First-principles data

amorphous SiO2 with 4.1 OH per nm², reaction O-H* + MoCl5 → O-MoCl4* + HCl at a full inhibitor layer of ethanol (bound by EtOH + OH* → C2H5O* + H2O; 3.4 per nm²), less one molecule per cell,, 1.45 nm² cell, gas at 10 Pa / transition-state theory on rev-vdW-DF2//r2SCAN+rVV10 (remark: not checked against measurements; from a constrained structure, not a true saddle; one patch of a glass that a learned potential made; the slab has a lower form; with estimated vibrations) / Arrhenius activation energy at 400 °C, relative to the adsorbed state: 0.69 eV / log k (base 10, k in s⁻¹) for the surface reaction from the adsorbed state at 400 °C: 8.0 / log10 of the reactive sticking coefficient at 400 °C: -3.0